We ran r2SCAN on CaMg2RuH8 (P-3m1) and found that its calcium electric field gradient (Vzz) is -3.33 ×10²¹ V/m², its EFG asymmetry parameter η at the Ca site is 0.00, its absolute value of eQV_zz/h at the calcium nucleus is 3.29 MHz, its highest Ca NQR frequency is 0.704 MHz, its magnesium electric field gradient (Vzz) is -0.67 ×10²¹ V/m² and its EFG asymmetry parameter η at the Mg site is 0.00.
When C12H8AgF6N6P (P-1) is calculated with r2SCAN+rVV10, the energy offset between the first and second valence bands is 1.65 eV.
We ran r2SCAN on Sr4LaZn5 (No. 123) and found that its mean atomic volume is 28.7 Å^3/atom.
We ran r2SCAN on V6CrGe (Amm2) and found that its single-crystal elastic constant C11 is 287 GPa, its single-crystal elastic constant C12 is 157 GPa, its single-crystal elastic constant C13 is 158 GPa, its single-crystal elastic constant C22 is 290 GPa, its single-crystal elastic constant C23 is 164 GPa and its single-crystal elastic constant C33 is 288 GPa.